First-principles data

Compound & Case & Method & Remark & Result \\
\hline
near-interface oxygen vacancy in a-La₂O₃/a-SiO₂ & within a-SiO₂, 4.4 Å beyond interface 1, first shell of 2 Si & TASK & one site in one model; includes a wider rearrangement of the stack; not converged with the cell's size; an unsure charge correction; the same calculation in HSE06 missed its lab check & +2/+1 CTL referenced to the VBM of amorphous La₂O₃ 1.49 eV; +1/0 CTL referenced to the VBM of amorphous La₂O₃ 1.62 eV \\
interstitial H near the a-La₂O₃/a-HfO₂ interface & host a-HfO₂, depth from interface 1: 3.8 Å, bonded neighbors: 1 O at q = +1, 2 Hf and 2 La at q = -1 & r2SCAN & one site in one model; its depth differs with its charge; the same calculation in HSE06 missed its lab check & +1/-1 CTL referenced to the VBM of amorphous La₂O₃ 2.33 eV \\